Calculated properties

- 3C-silicon carbide in F-43m, vanadium atom occupying a Si lattice site, 3C polytype, charge 0, spin 1/2, about D2d symmetry, nucleus: V with 4 C at 1.96 Å, part of the defect and with the most spin: HSE06 (remark: transition-metal guests' couplings missed their lab check; the orbital term is left out, and may be large) weakest principal component of the vanadium-51 hyperfine coupling 33.0 MHz, A(⁵¹V) principal value (second largest in magnitude) 33.0 MHz, ⁵¹V HFC tensor eigenvalue with the largest absolute value -250 MHz, isotropic hyperfine coupling of vanadium-51 due to core polarisation -250 MHz
- amorphous Ga2O3, O atom (neighbours Ga at 1.84 Å (which has 4 O), Ga at 1.84 Å (4 O), Ga at 1.90 Å (4 O)), quenched structure 6 without defects, reorganized into a lower-energy form, spectrum broadened by 1 eV, energy scale aligned using the measured ZnO peak: r2SCAN with half a core hole (remark: not checked against measurements; a learned potential made the glass) O K-edge XANES peak cross-section (only peak) 1.65 Mb
- GaSb (gallium antimonide) in F-43m, shear plane (110), shear direction [001], remaining stresses zero: RPBE Cauchy shear stress at 1.4% shear strain 0.48 GPa, Cauchy shear stress at 3.5% shear strain 1.22 GPa, Cauchy shear stress at 7% shear strain 2.39 GPa, Cauchy shear stress at 10.5% shear strain 3.49 GPa, Cauchy shear stress at 14% shear strain 4.48 GPa, Cauchy shear stress at 17.5% shear strain 5.42 GPa
- hydroxylated α-Al2O3(0001), with 15.3 bridging OH per nm², band of the O-H stretch of hydrogen-bonded OH bonded to two Al (the lower in wavenumber of 2 such; 2 modes per cell) at the reacting site before the step O-SiMe3* + TiCl4 → O-TiCl3* + SiMe3Cl (earlier: SiMe3(NMe2) binds at O-H and loses NMe2 as HNMe2), 1.4 nm² cell: r2SCAN+rVV10 (remark: such values missed their lab check in r2SCAN+rVV10; rough for a hydrogen-bonded group) fundamental frequency in the Morse oscillator model 3381 cm⁻¹
- [1-210]-tilt symmetric grain boundary on (10-16) in hcp-Ti: r2SCAN + Landauer transport (remark: this method missed its lab check) area-normalized resistance 2.23 fΩ m², average probability of electron reflection 60.2 %, Landauer conductance per unit area 0.2706 ×10¹⁵ S/m²
- 2H-molybdenum ditelluride in P6_3/mmc, Cu atom occupying a Mo lattice site (CuMo), μi = μi(pure element) for every species: r2SCAN+rVV10 with HSE06 band edges (remark: not checked against measurements) defect formation energy E^f for a mid-gap Fermi level 3.36 eV, lowest-formation-energy charge state at midgap 0.00 e
- single quintuple layer of Ga2Se2Te in the α-In2Se3 type with Se-Ga-Te-Ga-Se atomic sheets from the bottom, octahedral-metal form with centred middle anion (AbCaB), at the polar phase's lattice: HSE06 on r2SCAN+rVV10 geometries (remark: not checked against measurements; the polar form is unstable) energy measured from that of the polar configuration 277.74 meV per 5-atom cell
- the reaction SiH2I2* → SiHI2* + H* on Si-terminated CoSi2(111) precovered with 5.4 Co per nm², 1.12 nm² cell: harmonic transition-state theory on optB88-vdW//rev-vdW-DF2 (remark: the same calculation in rev-vdW-DF2 missed its lab check on clean surfaces' barriers; no saddle was found on the path) common logarithm of the rate constant of the back reaction in s⁻¹ per site, at 300 °C and unit coverages 8.9, log10 of the reactive uptake coefficient per gas-surface collision at T = 300 °C 0.0
- ZnO (zinc(II) oxide), Si–Ag defect pair (SiZn–AgZn), charge state +2, total spin 1/2, approximate point group C1: DD-PBE0 on HSE06 geometries total spin population on the Ag atoms 0.41 electrons, total spin population on the O atoms 0.56 electrons, total spin population on the Si atoms 0.00 electrons, total spin population on the Zn atoms 0.03 electrons
- quartz (silicon dioxide) in P3_221, Tc atom occupying a Si lattice site (TcSi), charge 0, spin 1/2, about C2 symmetry, nucleus: Si with 4 O at 1.60 to 1.62 Å, 3.16 Å from the atom with the most spin, mean of 2 alike: HSE06 (remark: the ground state is unsure; the isotropic part lacks core polarization) A_iso(²⁹Si) -1.04 MHz, ²⁹Si anisotropic HFCC A_aniso (A∥ = A_iso + 2A_aniso) -0.71 MHz
- wurtzite GaN in P63mc, Li on Ga's site next to Sn on Ga's site, charge 0, spin 1/2, about C1 symmetry, nucleus: Ga with 4 N at 1.94 to 1.95 Å, 3.51 Å from the atom with the most spin: r2SCAN on HSE06 geometries nuclear quadrupole coupling constant (NQCC) of gallium-69 1.20 MHz, ∫(ρ↑ − ρ↓) dV over the atom's Voronoi cell -0.002 electrons
- Ta in Im-3m, randomly placed Re atoms on Ta sites, 12.0 per 100 lattice sites, atoms at rest, averaged over directions: LDA + Kubo-Greenwood on PBEsol geometries residual resistivity ρ0 10.6 micro-ohm cm, ratio of residual resistivity ρ0 to defect content 0.88 μΩ cm per % of sites
- La/P co-substituted Pca2₁ Hf0.5Zr0.5O2 (La on 3.12% of cation sites, P on 3.12% of cation sites), zero stress, single Hf15Zr15LaPO64 SQS, single domain, axis 1 ∥ long axis, axis 3 ∥ P (fluorite reference): PBEsol (remark: not checked against measurements) d33 -1.7 pm/V, d31 -3.4 pm/V, d32 -2.1 pm/V, d15 -1.9 pm/V, d24 9.4 pm/V, effective piezoelectric coefficient d33,f of a clamped film along c -3.64 pm/V
- O vacancy with added F near the interface of Al2O3 on GaAs(001) terminated by As, interface 1 (upper GaAs(001), As-terminated, against Al2O3) + 1.8 Å into a-Al2O3: HSE06 (remark: one site in one model; the glass itself may hold the carrier; includes a wider rearrangement of the stack; its depth differs with its charge; this method missed its lab check) energy of the +1/-1 transition level relative to the valence-band edge of GaAs 0.55 eV
- reactant complex of the gas-phase protolysis MoH2(EtCp)2 + CH3OH → MoH(CH3O)(EtCp)2 + H2, multiplicity = 1: PW6B95-D3(BJ)//ωB97X-D3(BJ) (remark: not checked against measurements) ΔH(298 K) relative to separated reactants -29.0 kJ/mol
- one Pt adatom at the triangular-microfaceted B step of the Zr(0001) surface: transition-state theory on r2SCAN+rVV10 with PBEsol's prefactor (remark: this method missed its lab check on barriers; the slab's magnetism may be an artefact; only a scale, as the barrier is under 3 kT) single-path hop rate of a step-attached adatom along the step foot at 400 °C 7e+10 s⁻¹
- SiH3Cl* → SiH2Cl* + H* on Si-terminated C54-TiSi2(111) with 15.4 F/nm² preadsorbed, 1.36 nm² of surface per periodic cell: r2SCAN+rVV10//rev-vdW-DF2 (remark: the same calculation in rev-vdW-DF2 missed its lab check on clean surfaces' barriers; the layer has a lower arrangement that the search missed; the barrier may be too high, as the path starts above the reactants' lowest state; the surface itself rearranges; counts from the reactant's rearranged layer; the top may be too high, as its layer is in a higher form than the reactant's; may include a further rebuilding of the surface) saddle-point energy with respect to the gaseous reactant 1.98 eV
- bare W(110) surface, Zr atom (bonded to 4 Cl, and to 4 W of the surface) of intact adsorbed ZrCl4, adsorbed at a surface density of 0.88 × 10¹⁴ per cm²: RPBE ΔSCF on r2SCAN+rVV10 geometries (remark: its lab check passed, but had no case like this; partly dissociated, with a bond stretched by over 18%; its calibration, in a metal, may not carry over; less sure for a transition metal in a compound) EB(Zr 3d5/2) (EF = 0, calibrated to one experimental line) 179.60 eV
- the transition state in the aqueous cleavage of the Ge-Si bond of Ge(OH)3-SiH3 (a cluster model of SiGe) by water (helped by H3PO4), 3 further explicit waters, etchant at 1 mol/L, direct path with no adduct; at this point: Ge-O forms, Ge-Si breaks and 3 H transfers: B3LYP-D4/C-PCM Ge–Si(leaving group) distance 3.543 Å, imag. freq. (abs. value) 97 cm⁻¹, internuclear distance of the nascent Ge–O bond 1.782 Å, attack angle relative to the bond to the leaving group 167 °
- gas-phase ligand-exchange reaction ZrH2F2 + SiH4 → ZrH3F + SiH3F: CCSD(T)//ωB97X-D3(BJ) (remark: not checked against measurements) enthalpy of reaction at 298 K 118.9 kJ/mol
- h-boron nitride, Al–Al defect pair (AlB–AlB), at the measured lattice, charge +1, spin 1/2, about C2 symmetry, nucleus: N with 3 B at 1.43 to 1.47 Å, 2.42 Å from the atom with the most spin, mean of 2 alike: r2SCAN on HSE06 geometries ¹⁴N NQCC 0.57 MHz, ∫(ρ↑ − ρ↓) dV over the atom's Voronoi cell 0.028 electrons
- the reaction Al(N(CH3)2)2(Me-amd)* → Al(N(CH3)2)2* + Me-amd* on Al-terminated NiAl(100), Me-amd: N,N'-dimethylacetamidinate: r2SCAN+rVV10//rev-vdW-DF2 (remark: this method puts whole depositions too far uphill) ΔEr (each adsorbed species calculated separately) -0.17 eV
- CoCp2 adsorbed on Co/Si-terminated CoSi(100) precovered with 3.8 I per nm², 1.56 nm² of surface per periodic cell: r2SCAN+rVV10//rev-vdW-DF2 (remark: the same calculation in rev-vdW-DF2 missed its lab check on clean surfaces; the energy of spin polarization is rev-vdW-DF2's; the search may have missed a lower arrangement of the layer; the slab's lower magnetic state isn't used) shift in adsorption energy vs. the clean surface (positive if weaker) -0.94 eV
- the reaction CH3CH2OH* → CH2CH2OH* + H* on Ru(0001) precovered with 5.9 CH3 per nm², 1.02 nm² cell: r2SCAN+rVV10//rev-vdW-DF2 (remark: the same calculation in rev-vdW-DF2 missed its lab check on clean surfaces' barriers; it binds differently on the clean surface) change in apparent activation energy relative to the clean surface, both measured from the gas phase 0.62 eV